the reactant complex of the gas-phase oxidative addition Ir(acac) + CH3OH → IrH(CH3O)(acac), singlet; acac: acetylacetonate
functional: ωB97M-V//ωB97X-D3(BJ)
remark: not checked against measurements
enthalpy at 298 K relative to the separated reactants: -119.4 kJ/mol

GaF$_{2}$ + HF abstraction channel of the gas-phase H + GaF$_{3}$ reaction
functional: ωB97X-D3(BJ)
activation entropy at 298 K and 1 bar (from separated reactants, doublet path): -85.1 J/(mol K)
zero-point contribution to the activation enthalpy (from separated reactants, doublet path): 9.0 kJ/mol

decomposition of surface-bound AlHCl2 to surface-bound AlCl2 and hydrogen adatom on Rh(111)
functional: harmonic transition-state theory on r2SCAN+rVV10//rev-vdW-DF2
remark: the same calculation in rev-vdW-DF2 missed its lab check on barriers; the slab's lower magnetic state isn't used
log10 of the backward rate constant in s⁻¹ (300 °C, per site at unit coverages): 13.0
log10 of the reaction probability per collision from the gas (300 °C): 0.0

amorphous oxide with a metal composition of In:Ga:Zn = 1:3:6, O atom (neighbours Zn at 1.82 Å (which has 4 O), Zn at 1.89 Å (4 O), Zn at 1.91 Å (4 O); 2.63 Å from the defect) at an O vacancy (charge +2; the missing O was bonded to 1 Ga and 2 Zn; nearest metals Zn at 1.9 Å, Ga at 2.4 Å, Zn at 2.5 Å, Ga at 2.8 Å and Zn at 3.6 Å), 1 eV broadening, energy scale calibrated to ZnO's measured peak
functional: r2SCAN with half a core hole
remark: not checked against measurements; a learned potential made the glass
peak cross-section of the O K-edge absorption (1st of 3 peaks): 0.74 Mb
peak cross-section of the O K-edge absorption (2nd of 3 peaks): 0.92 Mb
peak cross-section of the O K-edge absorption (3rd of 3 peaks): 0.89 Mb

the reaction WOF3* → WF3* + O* on W(110)
functional: RPBE//rev-vdW-DF2
remark: this method puts whole depositions too far uphill
reaction energy (each species adsorbed separately): -0.39 eV

O vacancy defect near the interface of an amorphous Al$_{2}$O$_{3}$ film with a β-Ga$_{2}$O$_{3}$(-201) substrate, 1.1 Å into the β-Ga2O3 from interface 1
functional: HSE06 hybrid DFT
remark: one site in one model; this method missed its lab check
transition level above valence band of β-Ga2O3 (+2/0): 2.38 eV

Ga-substituted Al$_{0.83}$Sc$_{0.17}$N in the layered hexagonal phase, kept flat, with Ga at 33.3% cation-site occupancy, stress-free, one quasi-random Al24Ga16Sc8N48 cell
functional: r2SCAN meta-GGA
remark: not checked against measurements
energy relative to the wurtzite phase: 260.0 meV per formula unit

amorphous SiO$_{2}$ with 4.1 OH/nm², reaction O-H* + Zr(NMe2)4 → O-Zr(NMe2)3* + HNMe2 (Zr(NMe2)4 = tetrakis(dimethylamido)zirconium) at a full inhibitor layer of acetic acid (bound by AcOH + OH* → C2H3O2* + H2O; 3.4 per nm²), less one molecule per cell,, 1.45 nm² cell, gas at 10 Pa
functional: transition-state theory on r2SCAN+rVV10
remark: not checked against measurements; from a constrained structure, not a true saddle; one patch of a glass that a learned potential made; the slab has a lower form; with estimated vibrations
Arrhenius activation energy of the reaction from the adsorbed state (250 °C): 0.06 eV
log10 of the prefactor of the reaction from the adsorbed state in s⁻¹ (250 °C): 13.1
log10 of the rate constant of the reaction from the adsorbed state in s⁻¹ (250 °C): 12.5
log10 of the reverse rate constant in s⁻¹ (250 °C): -0.4
log10 of the reaction probability per collision (250 °C): -1.1